Calculated properties

ordered Mg0.75Zn0.25S (Pmn21), temperature: 300, grain: 20, mass of: S, mass: 21.4
functional: Boltzmann equation in r2SCAN, with S's mass set to 21.4
coherence fraction κC/(κP + κC) at 300 K from r2SCAN BTE calculations with one element's mass modified: 1.58 %
four-phonon contribution to the total scattering rate of heat-carrying phonons at 300 K with one element's mass modified (BTE, r2SCAN): 8.5 %
phonon mean free path at 50% cumulative lattice thermal conductivity at 300 K (BTE, r2SCAN, one element's mass changed): 167.9 nm
κL along a at 300 K (BTE, r2SCAN, one element's mass modified): 15.02 W/m-K
r2SCAN lattice thermal conductivity κ_lat in the b direction at 300 K from the Boltzmann transport equation with one element's mass altered: 13.46 W/m-K
c-axis lattice thermal conductivity at 300 K from the Boltzmann transport equation in r2SCAN with the atomic mass of one element altered: 14.80 W/m-K

spinel CdIn2O4 (Fd-3m), temperature: 300, mass of: Cd, mass: 40.1
functional: Boltzmann equation in r2SCAN, with Cd's mass set to 40.1
coherence fraction κC/(κP + κC) at 300 K from r2SCAN BTE calculations with one element's mass modified: 2.52 %
four-phonon contribution to the total scattering rate of heat-carrying phonons at 300 K with one element's mass modified (BTE, r2SCAN): 4.7 %
phonon mean free path at 50% cumulative lattice thermal conductivity at 300 K (BTE, r2SCAN, one element's mass changed): 213.8 nm
κL along a at 300 K (BTE, r2SCAN, one element's mass modified): 18.89 W/m-K
r2SCAN lattice thermal conductivity κ_lat in the b direction at 300 K from the Boltzmann transport equation with one element's mass altered: 18.89 W/m-K
c-axis lattice thermal conductivity at 300 K from the Boltzmann transport equation in r2SCAN with the atomic mass of one element altered: 18.89 W/m-K

Nd1 O1 Sb1 Zn1 (P4/nmm), temperature: 300, grain: 20, mass of: Sb, mass: 74.9
functional: Boltzmann equation in r2SCAN, with Sb's mass set to 74.9
coherence fraction κC/(κP + κC) at 300 K from r2SCAN BTE calculations with one element's mass modified: 4.00 %
four-phonon contribution to the total scattering rate of heat-carrying phonons at 300 K with one element's mass modified (BTE, r2SCAN): 13.0 %
phonon mean free path at 50% cumulative lattice thermal conductivity at 300 K (BTE, r2SCAN, one element's mass changed): 19.8 nm
κL along a at 300 K (BTE, r2SCAN, one element's mass modified): 5.09 W/m-K
r2SCAN lattice thermal conductivity κ_lat in the b direction at 300 K from the Boltzmann transport equation with one element's mass altered: 5.09 W/m-K
c-axis lattice thermal conductivity at 300 K from the Boltzmann transport equation in r2SCAN with the atomic mass of one element altered: 2.01 W/m-K

Mg1 Se1 Te1 Zn1 (R3m), temperature: 300, mass of: Mg, mass: 112.4
functional: Boltzmann equation in r2SCAN+rVV10, with Mg's mass set to 112.4
coherence fraction κC/(κP + κC) at 300 K from r2SCAN BTE calculations with one element's mass modified: 0.72 %
four-phonon contribution to the total scattering rate of heat-carrying phonons at 300 K with one element's mass modified (BTE, r2SCAN): 14.1 %
phonon mean free path at 50% cumulative lattice thermal conductivity at 300 K (BTE, r2SCAN, one element's mass changed): 102.0 nm
κL along a at 300 K (BTE, r2SCAN, one element's mass modified): 11.37 W/m-K
r2SCAN lattice thermal conductivity κ_lat in the b direction at 300 K from the Boltzmann transport equation with one element's mass altered: 11.37 W/m-K
c-axis lattice thermal conductivity at 300 K from the Boltzmann transport equation in r2SCAN with the atomic mass of one element altered: 8.45 W/m-K

Ag1 Al1 Te4 Zn2 (I-42m), temperature: 300, mass of: Ag, mass: 65.4
functional: Boltzmann equation in r2SCAN, with Ag's mass set to 65.4
coherence fraction κC/(κP + κC) at 300 K from r2SCAN BTE calculations with one element's mass modified: 1.34 %
four-phonon contribution to the total scattering rate of heat-carrying phonons at 300 K with one element's mass modified (BTE, r2SCAN): 21.5 %
phonon mean free path at 50% cumulative lattice thermal conductivity at 300 K (BTE, r2SCAN, one element's mass changed): 159.3 nm
κL along a at 300 K (BTE, r2SCAN, one element's mass modified): 6.07 W/m-K
r2SCAN lattice thermal conductivity κ_lat in the b direction at 300 K from the Boltzmann transport equation with one element's mass altered: 6.07 W/m-K
c-axis lattice thermal conductivity at 300 K from the Boltzmann transport equation in r2SCAN with the atomic mass of one element altered: 5.72 W/m-K

Be4 Na1 P3 (R-3m), temperature: 300, mass of: Na, mass: 6.9
functional: Boltzmann equation in r2SCAN, with Na's mass set to 6.9
coherence fraction κC/(κP + κC) at 300 K from r2SCAN BTE calculations with one element's mass modified: 4.21 %
four-phonon contribution to the total scattering rate of heat-carrying phonons at 300 K with one element's mass modified (BTE, r2SCAN): 16.6 %
phonon mean free path at 50% cumulative lattice thermal conductivity at 300 K (BTE, r2SCAN, one element's mass changed): 17.0 nm
κL along a at 300 K (BTE, r2SCAN, one element's mass modified): 11.38 W/m-K
r2SCAN lattice thermal conductivity κ_lat in the b direction at 300 K from the Boltzmann transport equation with one element's mass altered: 11.38 W/m-K
c-axis lattice thermal conductivity at 300 K from the Boltzmann transport equation in r2SCAN with the atomic mass of one element altered: 2.93 W/m-K

Hg2GeSiP4 (I-4), temperature: 300, mass of: Hg, mass: 112.4
functional: Boltzmann equation in r2SCAN, with Hg's mass set to 112.4
coherence fraction κC/(κP + κC) at 300 K from r2SCAN BTE calculations with one element's mass modified: 2.22 %
four-phonon contribution to the total scattering rate of heat-carrying phonons at 300 K with one element's mass modified (BTE, r2SCAN): 21.2 %
phonon mean free path at 50% cumulative lattice thermal conductivity at 300 K (BTE, r2SCAN, one element's mass changed): 184.3 nm
κL along a at 300 K (BTE, r2SCAN, one element's mass modified): 3.73 W/m-K
r2SCAN lattice thermal conductivity κ_lat in the b direction at 300 K from the Boltzmann transport equation with one element's mass altered: 3.73 W/m-K
c-axis lattice thermal conductivity at 300 K from the Boltzmann transport equation in r2SCAN with the atomic mass of one element altered: 3.31 W/m-K

CuAlSnSe4 (I-4), temperature: 300, mass of: Cu, mass: 160.0
functional: Boltzmann equation in r2SCAN+rVV10, with Cu's mass set to 160
coherence fraction κC/(κP + κC) at 300 K from r2SCAN BTE calculations with one element's mass modified: 1.30 %
four-phonon contribution to the total scattering rate of heat-carrying phonons at 300 K with one element's mass modified (BTE, r2SCAN): 12.0 %
phonon mean free path at 50% cumulative lattice thermal conductivity at 300 K (BTE, r2SCAN, one element's mass changed): 161.3 nm
κL along a at 300 K (BTE, r2SCAN, one element's mass modified): 3.67 W/m-K
r2SCAN lattice thermal conductivity κ_lat in the b direction at 300 K from the Boltzmann transport equation with one element's mass altered: 3.67 W/m-K
c-axis lattice thermal conductivity at 300 K from the Boltzmann transport equation in r2SCAN with the atomic mass of one element altered: 4.04 W/m-K

chalcopyrite BeGeAs2, temperature: 300, mass of: Be, mass: 65.4
functional: Boltzmann equation in r2SCAN, with Be's mass set to 65.4
coherence fraction κC/(κP + κC) at 300 K from r2SCAN BTE calculations with one element's mass modified: 1.02 %
four-phonon contribution to the total scattering rate of heat-carrying phonons at 300 K with one element's mass modified (BTE, r2SCAN): 6.6 %
phonon mean free path at 50% cumulative lattice thermal conductivity at 300 K (BTE, r2SCAN, one element's mass changed): 120.1 nm
κL along a at 300 K (BTE, r2SCAN, one element's mass modified): 37.43 W/m-K
r2SCAN lattice thermal conductivity κ_lat in the b direction at 300 K from the Boltzmann transport equation with one element's mass altered: 37.43 W/m-K
c-axis lattice thermal conductivity at 300 K from the Boltzmann transport equation in r2SCAN with the atomic mass of one element altered: 37.05 W/m-K

Cu2 Ge1 Hg1 S3 Se1 (Cm), temperature: 300, mass of: Hg, mass: 65.4
functional: Boltzmann equation in r2SCAN, with Hg's mass set to 65.4
coherence fraction κC/(κP + κC) at 300 K from r2SCAN BTE calculations with one element's mass modified: 5.30 %
four-phonon contribution to the total scattering rate of heat-carrying phonons at 300 K with one element's mass modified (BTE, r2SCAN): 23.9 %
phonon mean free path at 50% cumulative lattice thermal conductivity at 300 K (BTE, r2SCAN, one element's mass changed): 77.0 nm
κL along a at 300 K (BTE, r2SCAN, one element's mass modified): 2.91 W/m-K
r2SCAN lattice thermal conductivity κ_lat in the b direction at 300 K from the Boltzmann transport equation with one element's mass altered: 2.75 W/m-K
c-axis lattice thermal conductivity at 300 K from the Boltzmann transport equation in r2SCAN with the atomic mass of one element altered: 2.28 W/m-K

wurtzite-stannite Cu2HgSiS4, temperature: 300, mass of: Hg, mass: 112.4
functional: Boltzmann equation in r2SCAN, with Hg's mass set to 112.4
coherence fraction κC/(κP + κC) at 300 K from r2SCAN BTE calculations with one element's mass modified: 8.28 %
four-phonon contribution to the total scattering rate of heat-carrying phonons at 300 K with one element's mass modified (BTE, r2SCAN): 22.8 %
phonon mean free path at 50% cumulative lattice thermal conductivity at 300 K (BTE, r2SCAN, one element's mass changed): 108.7 nm
κL along a at 300 K (BTE, r2SCAN, one element's mass modified): 2.07 W/m-K
r2SCAN lattice thermal conductivity κ_lat in the b direction at 300 K from the Boltzmann transport equation with one element's mass altered: 1.63 W/m-K
c-axis lattice thermal conductivity at 300 K from the Boltzmann transport equation in r2SCAN with the atomic mass of one element altered: 1.84 W/m-K

Sr3Ga2Ge4O14 (C2), temperature: 300, grain: 20, mass of: Sr, mass: 40.1
functional: Boltzmann equation in r2SCAN, with Sr's mass set to 40.1
coherence fraction κC/(κP + κC) at 300 K from r2SCAN BTE calculations with one element's mass modified: 30.20 %
four-phonon contribution to the total scattering rate of heat-carrying phonons at 300 K with one element's mass modified (BTE, r2SCAN): 20.4 %
phonon mean free path at 50% cumulative lattice thermal conductivity at 300 K (BTE, r2SCAN, one element's mass changed): 8.3 nm
κL along a at 300 K (BTE, r2SCAN, one element's mass modified): 1.94 W/m-K
r2SCAN lattice thermal conductivity κ_lat in the b direction at 300 K from the Boltzmann transport equation with one element's mass altered: 1.60 W/m-K
c-axis lattice thermal conductivity at 300 K from the Boltzmann transport equation in r2SCAN with the atomic mass of one element altered: 2.41 W/m-K